Calculated properties

HSE06 on r²SCAN+rVV10 geometries predicts that polar orthorhombic (Pca21) ZrO2 with Sc on 6.25% of the cation sites and H on 3.12% of the anion sites (stress-free, one quasi-random Zr30Sc2O62H2 cell, uniform polarization reversal with the polar and spacer layers swapping roles) (remark: the band's highest image may be no saddle; another path to the same state is lower) has a calculated electronic band gap (at the transition state) of 5.89 eV.

HSE06 on r²SCAN+rVV10 geometries predicts that polar orthorhombic (Pca21) HfO2 with Gd on 6.25% of the cation sites and compensating vacancies on 1.56% of the O sites ((001) film at -2% biaxial strain, one quasi-random Hf30Gd2O63 cell, uniform polarization reversal through the tetragonal structure) (remark: 4f levels left out) has a calculated electronic band gap (at the transition state) of 5.35 eV.

HSE06 on r²SCAN+rVV10 geometries predicts that a bilayer of BiTeI (Te-Bi-I from the bottom) on BiTeI (I-Bi-Te from the bottom) in AcB CaB stacking (stacking notation starts at the bottom, capitals mark anions) (remark: not checked against measurements) has a calculated electronic band gap of 1.67 eV.

HSE06 on r²SCAN+rVV10 geometries predicts that polar orthorhombic (Pca21) HfO2 with La on 6.25% of the cation sites and compensating vacancies on 1.56% of the O sites ((001) film at -3% biaxial strain, one quasi-random Hf30La2O63 cell, lowest unconstrained path found for polarization reversal in 32 formula units) has a calculated electronic band gap (at the transition state) of 5.23 eV.

HSE06 gives Hf0.5Zr0.5O2:Tb (Pca2₁, 18.8% cation-site substitution, 4.69% of O sites vacant for charge balance) (cell and ions relaxed to zero stress, single Hf13Zr13Tb6O61 SQS cell) (remark: not checked against measurements; the polar phase is strongly distorted; a more distorted form of the stress-free polar phase is lower; 4f levels left out) a calculated electronic band gap (counting any defect levels) of 5.36 eV.

HSE06 on r²SCAN+rVV10 geometries gives non-polar orthorhombic (Pbcn) HfO2 with Ce on 12.5% of the cation sites (clamped to the polar phase's (111) plane at +2% biaxial strain, in its own lowest orientation, one quasi-random Hf28Ce4O64 cell) (remark: not checked against measurements) a calculated electronic band gap (counting any defect levels) of 3.88 eV.

r2SCAN gives wurtzite-structure GaN containing 8.33 at.% lithium and 16.7 at.% titanium relative to total cations (cell and ions relaxed to zero stress, single Ga36Ti8Li4N48 SQS cell) (remark: the same calculation in HSE06 missed its lab check) a calculated electronic band gap (counting any defect levels) of 1.33 eV.

HSE06 on r²SCAN+rVV10 geometries predicts that polar orthorhombic (Pca21) Hf0.5Zr0.5O2 with Mg on 6.25% of the cation sites and compensating vacancies on 3.12% of the O sites ((001) film at -2% biaxial strain, one quasi-random Hf15Zr15Mg2O62 cell, uniform polarization reversal through the tetragonal structure) has a calculated electronic band gap (at the transition state) of 5.58 eV.

HSE06 on r²SCAN+rVV10 geometries predicts that wurtzite-structure AlN containing 16.7 at.% calcium and 16.7 at.% tin relative to total cations (cell relaxed to zero stress, single Al32Ca8Sn8N48 SQS, lowest-energy polarization inversion path found with no imposed uniformity, 48 f.u.) has a calculated electronic band gap (at the transition state) of 2.23 eV.

HSE06 on r²SCAN+rVV10 geometries predicts that HfO2:Lu (Pca2₁, 6.25% cation-site substitution, 1.56% of O sites vacant for charge balance) (Hf30Lu2O63 SQS (one configuration), (001) film strained biaxially by 0%, collective polarization reversal, anions crossing the cation planes, Pbcm-mediated) has a calculated electronic band gap (at the transition state) of 4.74 eV.

HSE06 on r²SCAN+rVV10 geometries gives orthorhombic Pca2₁ Hf0.5Zr0.5O2 ((101) thin film, in-plane biaxial strain +2%, one Hf16Zr16O64 quasirandom supercell, homogeneous ferroelectric switching along the polar/spacer layer-exchange path) (remark: another path to the same state is lower) a calculated electronic band gap (at the transition state) of 6.21 eV.

HSE06 on r²SCAN+rVV10 geometries gives antipolar orthorhombic (Pbca) HfO2 with Y on 12.5% of the cation sites and compensating vacancies on 3.12% of the O sites, with the dopants clustered on neighbouring sites (variable-cell relaxation to zero stress, Hf28Y4O62 supercell) (remark: not checked against measurements) a calculated electronic band gap (counting any defect levels) of 5.69 eV.

HSE06 on r²SCAN+rVV10 geometries predicts that polar orthorhombic (Pca21) ZrO2 with N on 3.12% of the anion sites and H on 3.12% of the anion sites (stress-free, Zr32O60N2H2 cell, lowest unconstrained path found for polarization reversal in 32 formula units) has a calculated electronic band gap (at the transition state) of 4.97 eV.

HSE06 on r²SCAN+rVV10 geometries predicts that HfO2:In (Pca2₁, 6.25% cation-site substitution, 1.56% of O sites vacant for charge balance) (polar-phase (001) in-plane lattice, ε_∥ = 0%, this phase in its lowest-energy epitaxial orientation, single quasirandom Hf30In2O63 supercell) (remark: not checked against measurements) has a calculated electronic band gap (counting any defect levels) of 5.08 eV.

r²SCAN+rVV10 predicts that In-doped layered hexagonal GaN (8.33% of cation sites, layers held flat) (lattice-matched in plane to wurtzite (0001), biaxially strained by -1%, one SQS supercell (Ga44In4N48)) (remark: the same calculation in HSE06 missed its lab check) has a calculated electronic band gap (counting any defect levels) of 2.33 eV.

r²SCAN+rVV10 gives layered hexagonal (held flat) AlN with Zr on 6.25% of the cation sites and compensating vacancies on 2.08% of the cation sites (clamped to the wurtzite phase's (0001) plane at -1% biaxial strain, one quasi-random Al44Zr3N48 cell) (remark: the same calculation in HSE06 missed its lab check) a calculated electronic band gap (counting any defect levels) of 2.81 eV.